First-principles data

With r2SCAN meta-GGA, we obtain for orthorhombic GeHf2O6 (space group C222) (remark: doubtful) a harmonic mean of the directional hole effective masses of 2.763 m0.

With GFN1-xTB (tight binding), we obtain for rhombohedral GeSi2N4 (space group R3m) (P = 4 GPa) (remark: doubtful) a harmonic mean of the directional hole effective masses of 3.023 m0.

Calculations on Al4AsSb2P (space group Pm) with DFT (PBE) yield a harmonic mean of the directional hole effective masses of 0.201 m0, a G_H of 34.22 GPa, a VRH-averaged elastic modulus E of 85.93 GPa, a ν_VRH of 0.256 and a Vickers hardness (empirical model) of 5.167 GPa.

Calculations on AlGaZnO4 (space group R3m) (-3% uniaxial strain along [11-20]) with DFT (PBE) (remark: doubtful) yield a harmonic mean of the directional hole effective masses of 1.223 m0.

With r2SCAN meta-GGA, we obtain for tetragonal Li2TiWO6 (space group P4/m) (remark: doubtful) a harmonic mean of the directional hole effective masses of 1.785 m0.

Calculations on cubic potassium hexabromoplatinate with GLLB-SC (remark: doubtful) yield a harmonic mean of the directional hole effective masses of 1.219 m0.

Calculations on tetragonal Pb3ZrTi2O9 (space group P4mm) with r2SCAN meta-GGA yield a harmonic mean of the directional hole effective masses of 0.631 m0.

Calculations on rhombohedral ScGaO3 (space group R32) (with the lattice vectors of ScAlO3) with DFT-LDA (remark: doubtful) yield a harmonic mean of the directional hole effective masses of 2.422 m0.

With DFT (PBEsol), we obtain for orthorhombic ordered Cd0.25Zn0.75Se (space group Amm2) a harmonic mean of the directional hole effective masses of 0.196 m0.

With r2SCAN meta-GGA, we obtain for orthorhombic MgCu2SiSe4 (space group Pmn2_1) (uniaxial [100] strain of -4.5%, laterally clamped) a harmonic mean of the directional hole effective masses of 0.547 m0, an energy relative to the unstrained structure of 15.33 meV/atom and a longitudinal stress in uniaxial tension (+) or compression (−) of -4.982 GPa.

With DFT-LDA, we obtain for HfSiC2 (space group P3m1) a harmonic mean of the directional hole effective masses of 0.804 m0.

Calculations on trigonal Mg3SSe2 (space group P3m1) with optB88-vdW yield a harmonic mean of the directional hole effective masses of 0.599 m0.

Calculations on rhombohedral Ga6AlP7 (space group R3m) (+3% uniaxial strain parallel to [11-20]) with DFT (PBE) yield a harmonic mean of the directional hole effective masses of 0.233 m0, an energy relative to the unstrained structure of 7.072 meV/atom and a longitudinal stress in uniaxial tension (+) or compression (−) of 3.647 GPa.

Calculations on trigonal PbSiN2 (space group P3m1) with r2SCAN+rVV10 yield a harmonic mean of the directional hole effective masses of 0.458 m0.

Calculations on hexagonal ordered Sr0.5Ca0.5O (space group P-6m2) with DFT (PBEsol) yield a harmonic mean of the directional hole effective masses of 0.776 m0, a G_H of 52.03 GPa, a VRH-averaged elastic modulus E of 132.8 GPa, an elastic tensor component C11 of 172.2 GPa and an elastic tensor component C12 of 73.45 GPa.

Calculations on LaH2Cl (space group P6/mmm) with DFT (PBEsol) (remark: doubtful) yield a harmonic mean of the directional hole effective masses of 0.285 m0.

Calculations on tetragonal ordered Ba0.5Sr0.5TiO3 (space group P4/mmm) with DFT (PBEsol) (remark: doubtful) yield a harmonic mean of the directional hole effective masses of 1.111 m0.

With DFT (PBEsol), we obtain for orthorhombic PbSnOBr2 (space group Immm) a harmonic mean of the directional hole effective masses of 0.654 m0.

With DFT-LDA, we obtain for tetragonal NaAl2NbO6 (space group P4mm) (remark: doubtful: it relaxed to a cell whose proportions differ from the given one's by over 8%) a harmonic mean of the directional hole effective masses of 1.488 m0.

Calculations on monoclinic Sc3Ga2AlN6 (space group Cm) (+1.6% (100) biaxial strain) with r2SCAN meta-GGA yield a harmonic mean of the directional hole effective masses of 0.860 m0.

Experiment gives unstrained CdTe (F-43m) a hole mass of 0.72 m_e. Calculations on zincblende cadmium telluride (-1.2% uniaxial strain parallel to [110]) with r2SCAN meta-GGA yield a harmonic mean of the directional hole effective masses of 0.219 m0, an energy relative to the unstrained structure of 0.720 meV/atom and a longitudinal stress in uniaxial tension (+) or compression (−) of -0.484 GPa.

With r2SCAN meta-GGA, we obtain for tetragonal NaBiSn2O6 (space group P4mm) (P = 4.5 GPa) a harmonic mean of the directional hole effective masses of 1.827 m0.

With DFT (PBEsol), we obtain for tetragonal Li2CaSiO4 (lithium calcium silicate) (space group I-42m) (P = 10 GPa) a harmonic mean of the directional hole effective masses of 1.723 m0.

With DFT (PBE), we obtain for cubic NaSbF6 (sodium hexafluoroantimonate(V)) (space group Fm-3m) (+1.6% uniaxial strain parallel to [110]) (remark: doubtful) a harmonic mean of the directional hole effective masses of 5.336 m0.